## CrCoF₆ (R3̄, rhombohedral)
PBEsol results
polycrystalline shear wave velocity: 3.139 km/s
Debye temperature from elastic constants: 451.2 K

## SrPdIn₃Ga (Cm, monoclinic), uniaxially strained by -1.5% along [010]
r2SCAN results
volume per atom: 23.3 Å^3/atom

## Ru₂NiCu₅ (C2/m, monoclinic), at p = 20 GPa
r2SCAN results
computed bandgap energy: 0.00 eV

## Ta₂CoIrGe₂ (Pmc2₁, orthorhombic), (100) plane strained biaxially by +2.4%, remaining dimensions unchanged
PBEsol results
remark: doubtful: the average over energy may be far from the value at the Fermi level itself, and can even change the other way
electronic density of states near the Fermi level (within about 0.4 eV): 0.474 states/eV per atom

## Sn₄S₄SeTe₃ (P3m1, trigonal), +2% (0001) biaxial strain
r²SCAN+D3(BJ) results
unit cell dimension a: 3.915 angstrom
c-axis length: 24.81 angstrom
crystal density: 5.368 g/cm3
mean nearest-neighbor separation: 2.730 angstrom
shortest Sn–X distance (X in the first shell): 2.638 angstrom
distance from tin to the furthest atom in its first coordination sphere: 2.897 angstrom

## LaPd (Pnma, orthorhombic)
PBEsol results
Debye temperature from elastic constants: 178.4 K

## Rb2CoF4 (I4/mmm)
r2SCAN results
net magnetic moment μ: 0.43 Bohr magnetons per atom

## ScHf₃C₂S₂ (P3m1, trigonal)
LDA results
electronic density of states near the Fermi level (within about 0.2 eV): 0.329 states/eV per atom

## Ca₂Au₄GaGe₃ (P4̄m2, tetragonal), at p = 4 GPa
mBEEF results
remark: doubtful: the average over energy may be far from the value at the Fermi level itself, and can even change the other way
electronic density of states near the Fermi level (within about 0.2 eV): 0.380 states/eV per atom

## Ba2LaTaO6 (R-3), +0.75% uniaxial strain along [1-100]
PBEsol results
computed lowest direct band-gap energy E_dir: 3.716 eV

## Mg₃Ag₂P₂S (P4/mmm, tetragonal)
SCAN results
remark: doubtful: it includes the strain energy of another functional's geometry
formation energy per atom: -0.56 eV atom⁻¹

## Xe (Im-3m)
rVV10 results
remark: doubtful
hole effective mass (harmonic mean over directions): 1.168 m_e

## VNi4Si5 (P3m1)
HSE06 results
formation energy per atom: -0.32 eV atom⁻¹

## SnGe (Pmma, orthorhombic)
r2SCAN results
volume per atom: 28.9 Å^3/atom

## Bi3SbSe2Te4 (Pm), -2% biaxial strain in the (010) plane
HSE06+D3 results
distance from selenium to the furthest atom in its first coordination sphere: 3.079 angstrom

## PbP2O6F2 (P-3)
SevenNet-0+D3(BJ) (machine-learned potential) results
remark: doubtful: it relaxed to a cell whose proportions differ from the given one's by over 8%
Hill shear modulus: 10.58 GPa
polycrystalline Young's modulus (Hill): 24.66 GPa
elastic stiffness constant C11: 52.45 GPa
elastic stiffness constant C12: 9.79 GPa
elastic stiffness constant C13: 4.10 GPa
elastic stiffness constant C33: 8.60 GPa

## SrGeS₂ (P4/mmm, tetragonal)
LDA results
K0: 64 GPa

## ScInSn (Cmcm, orthorhombic)
r2SCAN results
electronic density of states near the Fermi level (within about 0.2 eV): 0.498 states/eV per atom

## NiAs-type TiTe (P63/mmc)
N12 results
electronic density of states near the Fermi level (within about 0.2 eV): 0.554 states/eV per atom
average Fermi velocity: 2.191 10⁵ m/s

## WMoSSe3 (P21/m), at 1.5 GPa
vdW-DF-cx results
computed lowest direct band-gap energy E_dir: 1.236 eV

## Cs2AgBiCl6 double perovskite (Fm-3m), -1.5% biaxial strain in the (001) plane
vdW-DF-C09 results
energy difference ΔE with respect to the unstrained lattice: 3.007 meV atom⁻¹
mean in-plane stress σ∥ (positive = tensile): -1.088 GPa

## UCu2P2 (P-3m1), +2.25% biaxial strain in the (10-10) plane, other dimensions held
PBEsol results
mean nearest-neighbor separation: 2.428 angstrom
shortest Cu–X distance (X in the first shell): 2.341 angstrom
distance from copper to the furthest atom in its first coordination sphere: 2.411 angstrom

## TaCoNiAl₅ (Pmm2, orthorhombic)
PBEsol results
Debye temperature from elastic constants: 491.9 K

## Sc₂Fe₃Ir (R3̄m, rhombohedral), spin-parallel state
LDA+SOC results
net magnetic moment μ: 0.66 Bohr magnetons per atom